Q: What does PBEsol give for the band of the skeletal bend at C bonded to three C and Ru (mixed with the Ru-C stretch of CH bonded to two C and Ru; the 4th highest in wavenumber of 4 such; one mode per cell) at the reacting site after the step Ru(EtCp)2 → C14H17Ru* + H* (Ru(EtCp)2 dissociates at a C-H bond of an ethyl's CH3) on Ir(111), with a quarter layer of O in fcc hollows (2×2) (1.0 nm² cell) (remark: not checked against measurements; the product may have lower forms)?
A: The per-cell infrared absorption intensity for light polarized normal to the surface is 0.1 km/mol.

Task: estimate the PBEsol result for the band of the scissor of NH2 bonded to Si (2 modes per cell) at the reacting site before the step N-H* + SiMe3(NMe2) → N-SiMe3* + HNMe2 on β-Si3N4(10-10) with 4.5 NH2 and 4.5 NH per nm² (1.3 nm² cell) (remark: not checked against measurements; rough, from few k-points).
Answer: in-plane infrared intensity Ix + Iy per cell 15 km/mol